Relaxed structures from a DFT study of these cases:
- N on Si's site with added H near the interface of nitrided SiO2 on Si(001)
- N on Si's site near the interface of nitrided SiO2 on Si(001)

They can include metastable forms and reference structures, such as a clean host or a free molecule. Learned potentials proposed many of the starting structures, and made any amorphous part.

A periodic cell (H6N10O79Si168, charge -2), relaxed in r2SCAN:
263
Lattice="12.1738 0 0 0 12.1738 0 0.1774 0.0424 29.7856" pbc="T T T"
O 0.761 5.761 0.133
O 4.873 9.842 0.157
O 7.229 2.581 0.295
Si 10.703 11.722 0.34
Si 1.623 0.286 0.377
Si 8.776 3.047 0.554
O 1.309 3.396 0.635
Si 4.05 5.377 0.56
Si 10.783 7.872 0.599
Si 6.369 10.361 0.614
Si 5.796 1.91 0.674
Si 8.504 6.989 0.729
Si 3.429 9.274 0.728
Si 0.089 6.332 1.567
Si 9.808 1.26 1.737
Si 1.43 2.203 1.756
Si 10.961 9.871 1.805
Si 4.874 3.66 1.912
Si 8.629 4.96 1.887
Si 3.773 7.287 1.881
Si 7.363 8.638 1.9
Si 6.12 0.032 2.008
Si 2.439 10.932 1.972
Si 11.665 1.833 3.107
Si 10.578 5.432 3.096
Si 1.855 6.748 3.13
Si 8.047 0.612 3.225
Si 6.761 4.323 3.204
Si 5.577 7.913 3.248
Si 9.184 9.274 3.243
Si 0.613 10.296 3.249
Si 3.099 2.963 3.26
Si 4.264 11.633 3.314
Si 0.059 0.017 4.54
Si 7.407 2.477 4.536
Si 11.084 3.643 4.527
Si 2.452 4.879 4.497
Si 9.879 7.322 4.453
Si 6.171 6.104 4.611
Si 1.273 8.501 4.594
Si 4.928 9.75 4.588
Si 3.724 1.241 4.7
Si 8.603 11.015 4.662
Si 5.606 1.863 5.949
Si 9.24 3.076 5.894
Si 0.686 4.274 5.925
Si 4.293 5.488 5.893
Si 8.052 6.718 5.881
Si 11.626 7.907 5.931
Si 3.109 9.128 5.938
Si 1.861 0.614 5.968
Si 6.762 10.364 5.963
Si 10.454 11.59 5.968
Si 6.168 0.026 7.302
Si 9.828 1.252 7.278
Si 1.289 2.467 7.306
Si 4.947 3.687 7.28
Si 8.639 4.905 7.268
Si 0.079 6.097 7.298
Si 3.716 7.301 7.293
Si 7.424 8.519 7.296
Si 11.053 9.736 7.311
Si 2.496 10.949 7.302
Si 8.012 0.62 8.636
Si 6.788 4.317 8.616
Si 5.564 7.915 8.634
Si 4.335 11.583 8.634
Si 11.636 1.847 8.65
Si 3.124 3.08 8.658
Si 10.44 5.514 8.669
Si 1.899 6.706 8.676
Si 9.248 9.11 8.697
Si 0.706 10.306 8.687
Si 3.704 1.229 9.983
Si 7.387 2.464 9.952
Si 11.042 3.678 9.991
Si 2.548 4.906 10.049
Si 6.168 6.112 10.023
Si 4.914 9.745 9.992
Si 8.608 10.963 10.003
Si 0.087 12.171 9.978
Si 9.9 7.305 10.123
Si 1.314 8.502 10.093
Si 5.543 1.867 11.289
Si 9.198 3.098 11.32
Si 0.693 4.251 11.344
Si 6.754 10.35 11.326
Si 10.452 11.558 11.339
Si 1.897 0.581 11.362
Si 4.351 5.611 11.436
Si 7.992 6.728 11.394
Si 3.166 9.066 11.434
Si 11.758 7.83 11.568
Si 6.099 0.023 12.621
Si 9.852 1.262 12.613
Si 1.329 2.424 12.691
Si 4.96 3.686 12.654
Si 8.538 4.87 12.741
Si 7.384 8.571 12.746
Si 2.462 10.917 12.732
Si 11.058 9.771 12.762
Si 3.648 7.322 12.908
Si 0.162 5.873 12.953
Si 7.971 0.677 13.848
Si 11.64 1.877 14.025
Si 3.184 3.062 14.012
Si 4.286 11.576 14.028
Si 6.72 4.261 14.099
Si 10.358 5.404 14.112
Si 5.571 7.993 14.109
Si 9.205 9.202 14.076
N 1.287 5.773 14.156
Si 0.618 10.465 14.186
H 1.44 7.589 14.918
Si 2.288 4.897 15.155
Si 7.391 2.379 15.347
Si 8.546 11.14 15.291
Si 3.749 1.24 15.374
Si 9.781 7.298 15.355
Si 12.175 0.135 15.513
Si 11.004 3.596 15.491
Si 6.089 6.078 15.453
Si 4.985 9.884 15.505
Si 1.093 8.785 15.733
Si 3.983 5.916 16.546
Si 5.751 1.28 16.606
Si 10.107 0.034 16.685
Si 1.853 0.962 16.743
Si 9.346 2.418 16.652
Si 0.867 3.876 16.688
Si 7.891 6.978 16.665
Si 6.624 11.229 16.662
Si 3.17 9.01 16.785
Si 11.3 8.14 16.914
O 3.621 7.452 16.978
O 7.223 8.493 17.001
H 10.568 9.428 17.083
O 1.381 2.433 17.325
O 0.67 4.913 17.946
O 2.305 0.029 18.027
H 5.595 1.828 17.981
O 9.015 3.213 18.107
O 4.042 5.203 18.052
N 7.188 10.809 18.342
N 9.965 11.394 18.26
O 0.413 10.501 18.411
Si 7.043 9.107 18.501
N 3.045 9.57 18.455
Si 1.955 10.84 18.826
Si 8.403 6.689 18.957
O 5.584 8.738 19.061
Si 8.463 11.675 19.09
Si 11.162 7.482 19.23
Si 11.187 10.6 19.213
O 8.168 1.097 19.321
O 8.145 8.281 19.384
Si 8.362 2.7 19.494
Si 0.802 5.236 19.514
O 7.128 5.855 19.491
Si 3.747 5.61 19.597
Si 4.07 8.758 19.589
N 9.922 6.207 19.666
O 0.392 6.802 19.738
O 6.885 3.294 19.859
O 3.676 7.209 19.872
O 2.305 4.996 20.05
N 10.953 9.036 20.065
O 11.858 4.348 20.293
O 1.962 11.062 20.432
O 11.328 11.707 20.42
Si 6.505 4.75 20.468
O 4.905 4.935 20.526
O 8.742 11.148 20.612
Si 10.339 4.808 20.683
N 9.367 3.305 20.796
O 4.03 9.598 20.992
Si 10.061 11.671 21.428
Si 2.912 10.576 21.638
Si 10.72 9.023 21.788
O 7.272 5.008 21.886
O 9.792 0.892 22.108
O 10.462 5.344 22.24
Si 9.291 2.404 22.297
O 9.42 8.18 22.255
O 3.483 11.937 22.304
O 10.45 10.496 22.446
O 12.019 8.479 22.603
O 2.151 9.726 22.775
O 7.832 2.249 23.04
O 5.846 0.502 23.094
O 10.368 3.007 23.332
Si 7.02 5.644 23.344
Si 10.974 4.488 23.517
O 5.423 5.521 23.456
O 7.401 7.212 23.522
Si 4.305 0.316 23.559
O 0.41 4.436 23.607
Si 0.937 9.109 23.616
Si 8.717 8.154 23.719
Si 6.987 1.231 23.99
O 2.881 5.246 24.011
O 3.851 1.773 24.152
O 8.372 9.638 24.312
O 7.786 4.778 24.489
O 7.921 0.074 24.576
Si 4.359 5.43 24.634
O 1.431 7.908 24.583
O 0.366 10.265 24.583
Si 1.556 4.642 24.715
H 9.612 7.504 24.671
O 4.147 11.402 24.751
O 10.364 5.032 24.91
O 10.283 11.437 25.095
O 6.182 1.958 25.24
Si 8.726 10.986 25.155
Si 4.624 2.458 25.435
O 1.874 3.298 25.548
O 4.655 4.082 25.486
O 4.516 6.788 25.501
Si 8.954 4.635 25.612
Si 11.657 10.912 25.752
O 1.079 5.654 25.86
Si 0.888 7.23 25.948
O 5.349 9.391 25.892
O 9.032 3.139 26.236
O 11.491 7.454 26.205
Si 4.351 10.657 26.152
Si 5.254 7.864 26.464
O 0.348 12.055 26.492
O 2.971 10.009 26.724
O 8.359 10.755 26.711
O 8.682 5.646 26.821
O 6.731 7.369 26.808
N 3.771 2.045 26.896
O 11.257 9.881 26.924
Si 2.288 2.936 27.076
O 1.685 7.785 27.226
O 9.212 8.188 27.248
Si 10.809 8.397 27.322
O 4.856 11.75 27.253
O 10.796 1.5 27.464
Si 8.142 7.003 27.483
Si 9.387 2.27 27.571
O 1.149 2.026 27.729
Si 2.856 8.739 27.739
Si 12.239 0.848 27.766
N 8.231 1.046 27.836
H 7.264 1.344 27.785
O 4.282 7.952 27.76
O 2.346 4.248 28.048
Si 4.211 0.85 28.052
Si 8.444 11.55 28.123
O 9.531 3.317 28.818
O 11.349 8.06 28.791
O 9.868 11.337 28.892
O 2.945 0.413 28.963
O 5.348 1.485 29.011
O 7.297 10.857 29.027
O 7.95 6.772 29.054
H 5.125 5.615 29.174
O 2.559 9.181 29.248
N 0.216 0.111 29.344
Si 2.108 4.695 29.612

A periodic cell (H6N10O79Si168, charge -2), relaxed in r2SCAN:
263
Lattice="12.1738 0 0 0 12.1738 0 0.1774 0.0424 29.7856" pbc="T T T"
O 0.77 5.749 0.142
O 4.873 9.83 0.144
O 7.227 2.565 0.283
Si 10.701 11.71 0.345
Si 1.62 0.272 0.383
Si 8.771 3.034 0.561
O 1.32 3.369 0.621
Si 4.056 5.359 0.57
Si 10.782 7.84 0.596
Si 6.368 10.348 0.616
Si 5.798 1.897 0.686
Si 8.507 6.97 0.732
Si 3.435 9.259 0.73
Si 0.08 6.307 1.578
Si 9.801 1.246 1.742
Si 1.427 2.188 1.758
Si 10.95 9.844 1.791
Si 4.877 3.643 1.926
Si 8.624 4.941 1.894
Si 3.773 7.271 1.883
Si 7.357 8.619 1.901
Si 6.117 0.014 2.011
Si 2.434 10.912 1.972
Si 11.659 1.821 3.102
Si 10.569 5.424 3.1
Si 1.851 6.724 3.126
Si 8.042 0.592 3.225
Si 6.762 4.295 3.221
Si 9.183 9.245 3.24
Si 0.601 10.27 3.234
Si 3.094 2.946 3.26
Si 5.574 7.896 3.253
Si 4.258 11.607 3.312
Si 11.061 3.626 4.529
Si 2.454 4.858 4.493
Si 9.865 7.296 4.457
Si 0.045 12.167 4.52
Si 7.397 2.44 4.554
Si 6.167 6.085 4.622
Si 1.264 8.477 4.585
Si 4.92 9.729 4.591
Si 3.714 1.217 4.696
Si 8.591 10.991 4.662
Si 1.849 0.579 5.95
Si 9.227 3.057 5.912
Si 0.677 4.249 5.914
Si 4.291 5.456 5.897
Si 8.04 6.705 5.9
Si 11.614 7.886 5.924
Si 3.099 9.098 5.938
Si 5.588 1.811 5.971
Si 6.75 10.34 5.969
Si 10.44 11.579 5.963
Si 9.816 1.231 7.29
Si 1.272 2.429 7.279
Si 4.942 3.652 7.279
Si 8.626 4.888 7.276
Si 0.066 6.072 7.282
Si 3.713 7.272 7.285
Si 7.398 8.5 7.298
Si 11.026 9.718 7.285
Si 2.482 10.921 7.294
Si 6.143 12.143 7.34
Si 8.001 0.59 8.65
Si 3.114 3.01 8.623
Si 6.778 4.281 8.622
Si 5.547 7.888 8.639
Si 11.632 1.837 8.654
Si 10.435 5.498 8.668
Si 1.892 6.67 8.654
Si 9.232 9.094 8.679
Si 0.67 10.311 8.654
Si 4.298 11.499 8.68
Si 3.695 1.182 9.995
Si 7.398 2.444 9.969
Si 11.051 3.676 10.007
Si 2.542 4.838 9.993
Si 6.197 6.096 10.02
Si 1.266 8.493 10.03
Si 8.581 10.924 10.013
Si 0.063 12.154 9.982
Si 9.875 7.294 10.11
Si 4.864 9.641 10.073
Si 5.556 1.812 11.282
Si 9.22 3.09 11.333
Si 6.723 10.299 11.344
Si 10.424 11.541 11.34
Si 1.879 0.547 11.365
Si 0.722 4.235 11.354
Si 4.369 5.474 11.358
Si 8.004 6.701 11.42
Si 11.73 7.872 11.517
Si 3.022 8.994 11.498
Si 9.853 1.25 12.62
Si 5.048 3.641 12.65
Si 6.095 12.154 12.624
Si 1.352 2.408 12.697
Si 8.709 4.901 12.767
Si 0.438 6.037 12.834
Si 7.254 8.496 12.761
Si 10.983 9.757 12.778
Si 2.395 10.889 12.776
Si 3.474 7.063 12.866
N 2.074 6.167 13.638
Si 7.968 0.665 13.853
Si 11.642 1.881 14.028
Si 3.238 3.062 13.991
Si 4.262 11.563 14.013
Si 6.819 4.276 14.1
Si 10.609 5.493 14.117
Si 9.11 9.176 14.096
Si 5.398 7.907 14.18
Si 0.537 10.469 14.234
Si 2.478 5.036 15.005
H 1.294 7.589 15.044
Si 7.411 2.376 15.349
Si 8.534 11.142 15.313
Si 3.768 1.237 15.36
Si 9.798 7.309 15.366
Si 12.161 0.172 15.548
Si 11.024 3.615 15.485
Si 6.126 6.047 15.496
Si 4.927 9.893 15.523
Si 1.008 8.814 15.82
Si 0.898 4.032 16.535
Si 5.755 1.288 16.607
Si 4.048 5.945 16.584
Si 10.096 0.064 16.705
Si 1.873 1.038 16.714
Si 9.354 2.443 16.662
Si 7.912 6.981 16.683
Si 6.607 11.233 16.669
Si 3.128 9.028 16.811
O 3.599 7.468 16.979
Si 11.221 8.199 16.968
O 7.231 8.498 17
O 1.527 2.609 17.126
H 10.481 9.478 17.139
O 0.782 5.035 17.832
O 2.259 0.134 18.05
H 5.567 1.839 17.977
O 8.991 3.239 18.107
O 4.036 5.223 18.069
N 7.179 10.82 18.345
N 9.956 11.432 18.281
O 0.403 10.552 18.424
Si 7.029 9.119 18.499
N 3.022 9.627 18.461
Si 1.942 10.918 18.834
Si 8.386 6.707 18.975
O 5.556 8.757 19.033
Si 8.446 11.696 19.101
Si 11.177 10.631 19.235
O 8.136 1.117 19.315
Si 11.131 7.511 19.255
Si 0.802 5.271 19.429
O 8.12 8.297 19.398
Si 8.341 2.719 19.496
O 7.101 5.874 19.483
Si 3.73 5.643 19.613
Si 4.052 8.799 19.59
N 9.903 6.23 19.676
O 0.372 6.82 19.71
O 6.866 3.319 19.864
O 3.651 7.246 19.862
O 2.282 5.023 20.029
O 11.834 4.342 20.122
N 10.941 9.063 20.082
O 1.966 11.122 20.439
O 11.317 11.727 20.447
Si 6.491 4.775 20.479
O 4.889 4.973 20.541
Si 10.351 4.803 20.645
O 8.725 11.168 20.62
N 9.36 3.317 20.787
O 4.025 9.639 20.986
Si 10.041 11.687 21.446
Si 2.908 10.613 21.647
Si 10.711 9.04 21.811
O 7.278 5.037 21.881
O 9.771 0.911 22.109
O 10.551 5.329 22.19
Si 9.276 2.424 22.299
O 9.419 8.183 22.27
O 3.483 11.964 22.317
O 10.426 10.512 22.463
O 12.02 8.5 22.603
O 2.144 9.745 22.764
O 7.819 2.273 23.039
O 5.85 0.512 23.103
O 10.365 3.019 23.321
Si 7.025 5.653 23.353
Si 11.004 4.486 23.5
O 5.432 5.503 23.46
O 7.391 7.224 23.525
Si 4.312 0.326 23.579
O 0.436 4.404 23.599
Si 0.94 9.123 23.621
Si 8.707 8.165 23.735
Si 6.99 1.244 23.999
O 2.894 5.239 24.014
O 3.86 1.781 24.171
O 8.364 9.653 24.311
O 7.808 4.786 24.481
O 7.938 0.091 24.567
Si 4.369 5.428 24.644
O 1.437 7.915 24.573
O 0.368 10.277 24.584
Si 1.57 4.631 24.718
H 9.598 7.514 24.687
O 4.153 11.397 24.753
O 10.38 5.052 24.876
O 10.286 11.436 25.101
Si 8.728 10.997 25.163
O 6.19 1.966 25.252
Si 4.631 2.463 25.459
O 4.665 4.087 25.505
O 4.529 6.796 25.488
O 1.887 3.295 25.557
Si 8.982 4.644 25.604
O 1.071 5.655 25.84
Si 11.662 10.917 25.764
Si 0.891 7.232 25.939
O 5.362 9.391 25.895
O 9.064 3.151 26.228
O 11.495 7.466 26.19
Si 4.358 10.652 26.158
Si 5.268 7.863 26.465
O 0.354 12.06 26.495
O 2.98 9.997 26.722
O 8.35 10.762 26.711
O 8.711 5.658 26.808
O 6.745 7.36 26.796
N 3.776 2.044 26.911
O 11.266 9.881 26.93
Si 2.293 2.935 27.09
O 1.696 7.775 27.214
O 9.217 8.195 27.247
Si 10.816 8.395 27.325
O 4.859 11.749 27.253
O 10.801 1.501 27.46
Si 8.154 7.003 27.485
Si 9.394 2.274 27.572
O 1.151 2.025 27.734
Si 2.865 8.727 27.74
Si 12.24 0.848 27.776
N 8.232 1.052 27.823
H 7.267 1.357 27.807
O 4.292 7.941 27.755
O 2.348 4.253 28.048
Si 4.21 0.841 28.065
Si 8.441 11.556 28.128
O 9.528 3.314 28.822
O 11.358 8.04 28.785
O 9.869 11.343 28.884
O 2.939 0.397 28.96
O 5.347 1.473 29.021
O 7.953 6.76 29.05
O 7.296 10.86 29.03
H 5.131 5.588 29.182
O 2.565 9.164 29.246
N 0.212 0.104 29.345
Si 2.114 4.684 29.622

A periodic cell (H6N10O79Si168, charge -1, net moment 1 μB), relaxed in r2SCAN:
263
Lattice="12.1738 0 0 0 12.1738 0 0.1774 0.0424 29.7856" pbc="T T T"
O 0.765 5.75 0.145
O 4.872 9.829 0.154
O 7.227 2.563 0.301
Si 10.698 11.711 0.34
Si 1.618 0.272 0.379
Si 8.772 3.035 0.557
O 1.315 3.38 0.636
Si 4.054 5.362 0.567
Si 10.78 7.846 0.596
Si 6.367 10.351 0.613
Si 5.794 1.895 0.684
Si 8.502 6.968 0.73
Si 3.43 9.257 0.726
Si 0.083 6.313 1.576
Si 9.802 1.246 1.74
Si 1.427 2.188 1.758
Si 10.95 9.848 1.796
Si 4.873 3.644 1.921
Si 8.623 4.941 1.895
Si 3.772 7.271 1.884
Si 7.358 8.621 1.897
Si 6.114 0.014 2.014
Si 2.432 10.912 1.971
Si 11.658 1.818 3.105
Si 10.57 5.418 3.1
Si 1.853 6.726 3.13
Si 8.042 0.592 3.224
Si 6.758 4.295 3.218
Si 9.18 9.251 3.241
Si 0.603 10.27 3.237
Si 3.095 2.944 3.261
Si 5.575 7.895 3.25
Si 4.256 11.608 3.312
Si 11.066 3.623 4.529
Si 2.45 4.857 4.494
Si 9.868 7.299 4.454
Si 0.048 12.166 4.524
Si 7.396 2.44 4.553
Si 6.167 6.084 4.616
Si 1.266 8.479 4.588
Si 4.922 9.729 4.589
Si 3.716 1.215 4.696
Si 8.592 10.994 4.662
Si 9.228 3.053 5.907
Si 0.677 4.248 5.917
Si 4.291 5.456 5.893
Si 8.042 6.701 5.892
Si 11.616 7.886 5.923
Si 3.103 9.099 5.936
Si 1.851 0.579 5.951
Si 5.59 1.81 5.968
Si 6.753 10.34 5.967
Si 10.443 11.578 5.962
Si 9.819 1.231 7.29
Si 1.274 2.427 7.282
Si 4.943 3.651 7.276
Si 8.629 4.886 7.274
Si 0.066 6.072 7.284
Si 3.715 7.27 7.286
Si 7.405 8.499 7.297
Si 11.03 9.718 7.288
Si 2.486 10.921 7.293
Si 6.147 12.143 7.341
Si 8.004 0.589 8.649
Si 3.117 3.008 8.622
Si 6.78 4.278 8.618
Si 5.552 7.883 8.639
Si 11.635 1.835 8.656
Si 10.435 5.496 8.669
Si 1.893 6.67 8.653
Si 9.235 9.096 8.683
Si 0.676 10.31 8.653
Si 4.301 11.501 8.682
Si 3.699 1.184 9.994
Si 7.401 2.443 9.965
Si 11.053 3.675 10.005
Si 2.545 4.837 9.989
Si 6.2 6.091 10.017
Si 1.268 8.492 10.027
Si 8.584 10.925 10.012
Si 0.067 12.152 9.98
Si 9.875 7.292 10.109
Si 4.87 9.643 10.067
Si 5.56 1.812 11.28
Si 9.221 3.089 11.331
Si 6.727 10.299 11.343
Si 10.428 11.539 11.339
Si 1.883 0.546 11.364
Si 0.727 4.233 11.351
Si 4.37 5.47 11.356
Si 8.003 6.701 11.418
Si 11.733 7.872 11.517
Si 3.024 8.995 11.49
Si 9.857 1.248 12.617
Si 6.101 12.155 12.624
Si 1.356 2.406 12.695
Si 5.053 3.64 12.651
Si 8.709 4.899 12.766
Si 0.441 6.035 12.832
Si 7.255 8.497 12.761
Si 10.985 9.756 12.78
Si 2.401 10.889 12.774
Si 3.477 7.063 12.862
N 2.076 6.167 13.629
Si 7.973 0.664 13.85
Si 11.65 1.875 14.024
Si 3.238 3.061 13.988
Si 4.267 11.562 14.012
Si 6.824 4.276 14.101
Si 10.609 5.493 14.118
Si 9.109 9.174 14.095
Si 5.402 7.907 14.183
Si 0.545 10.462 14.23
Si 2.477 5.037 15.002
H 1.291 7.579 15.053
Si 7.414 2.374 15.347
Si 8.537 11.141 15.31
Si 3.773 1.236 15.358
Si 9.798 7.307 15.367
Si 12.167 0.166 15.548
Si 11.026 3.61 15.48
Si 6.129 6.047 15.498
Si 4.93 9.893 15.524
Si 1.006 8.809 15.822
Si 0.898 4.03 16.537
Si 5.76 1.289 16.607
Si 4.048 5.944 16.585
Si 10.101 0.055 16.708
Si 1.877 1.035 16.715
Si 9.355 2.443 16.667
Si 7.912 6.985 16.689
Si 6.612 11.232 16.67
Si 3.127 9.03 16.813
O 3.603 7.47 16.964
Si 11.218 8.201 16.972
O 7.235 8.503 16.996
O 1.534 2.608 17.116
H 10.476 9.482 17.123
O 0.782 5.034 17.828
O 2.261 0.128 18.045
H 5.572 1.843 17.975
O 8.996 3.24 18.106
O 4.031 5.221 18.065
N 7.18 10.821 18.342
N 9.957 11.428 18.281
O 0.401 10.554 18.423
Si 7.028 9.12 18.499
N 3.019 9.624 18.461
Si 1.94 10.916 18.837
Si 8.384 6.707 18.983
O 5.553 8.759 19.023
Si 8.446 11.697 19.103
Si 11.178 10.633 19.241
O 8.139 1.119 19.305
Si 11.127 7.513 19.261
Si 0.8 5.271 19.428
O 8.117 8.298 19.397
Si 8.342 2.721 19.498
O 7.098 5.873 19.48
Si 3.728 5.64 19.613
Si 4.051 8.798 19.592
N 9.901 6.232 19.677
O 0.371 6.822 19.703
O 6.867 3.319 19.858
O 3.652 7.244 19.857
O 2.28 5.022 20.024
O 11.83 4.342 20.115
N 10.939 9.065 20.085
O 1.966 11.121 20.439
O 11.314 11.731 20.448
Si 6.489 4.773 20.479
O 4.887 4.968 20.537
Si 10.35 4.803 20.646
O 8.724 11.17 20.62
N 9.358 3.318 20.788
O 4.024 9.638 20.986
Si 10.039 11.689 21.45
Si 2.907 10.613 21.65
Si 10.708 9.042 21.816
O 7.276 5.037 21.88
O 9.764 0.914 22.11
O 10.553 5.33 22.189
Si 9.271 2.426 22.303
O 9.416 8.185 22.27
O 3.482 11.964 22.318
O 10.425 10.514 22.465
O 12.017 8.501 22.606
O 2.142 9.745 22.764
O 7.813 2.276 23.04
O 5.848 0.51 23.107
O 10.36 3.022 23.323
Si 7.021 5.653 23.352
Si 11.004 4.487 23.501
O 5.428 5.498 23.459
O 7.385 7.225 23.522
Si 4.309 0.328 23.581
O 0.435 4.402 23.599
Si 0.94 9.122 23.624
Si 8.7 8.166 23.734
Si 6.988 1.245 24.001
O 2.892 5.238 24.019
O 3.859 1.783 24.172
O 8.359 9.654 24.311
O 7.806 4.79 24.481
O 7.941 0.095 24.569
Si 4.368 5.427 24.645
O 1.436 7.913 24.575
O 0.369 10.273 24.591
Si 1.567 4.63 24.72
H 9.59 7.515 24.688
O 4.147 11.4 24.756
O 10.38 5.057 24.875
O 10.285 11.431 25.107
Si 8.725 10.997 25.161
O 6.189 1.964 25.257
Si 4.63 2.464 25.459
O 4.663 4.087 25.51
O 4.53 6.794 25.49
O 1.881 3.293 25.561
Si 8.982 4.649 25.601
O 1.065 5.652 25.843
Si 11.662 10.915 25.767
Si 0.888 7.23 25.939
O 5.357 9.392 25.896
O 9.064 3.155 26.227
O 11.492 7.468 26.194
Si 4.353 10.652 26.158
Si 5.265 7.863 26.465
O 0.352 12.063 26.497
O 2.975 9.998 26.725
O 8.344 10.764 26.712
O 8.713 5.662 26.807
O 6.743 7.365 26.803
N 3.775 2.044 26.913
O 11.27 9.885 26.942
Si 2.292 2.934 27.091
O 1.693 7.771 27.217
O 9.216 8.201 27.257
Si 10.816 8.398 27.327
O 4.855 11.746 27.257
O 10.801 1.506 27.47
Si 8.154 7.005 27.482
Si 9.393 2.279 27.568
O 1.155 2.024 27.746
Si 2.861 8.725 27.737
Si 12.24 0.851 27.775
N 8.231 1.057 27.823
H 7.266 1.358 27.772
O 4.289 7.941 27.758
Si 4.209 0.84 28.062
O 2.345 4.252 28.053
Si 8.437 11.56 28.123
O 9.523 3.318 28.822
O 11.356 8.039 28.79
O 9.862 11.344 28.888
O 2.942 0.397 28.968
O 5.345 1.47 29.024
O 7.293 10.868 29.032
O 7.956 6.756 29.05
H 5.134 5.597 29.185
O 2.561 9.161 29.247
N 0.211 0.103 29.348
Si 2.11 4.686 29.621
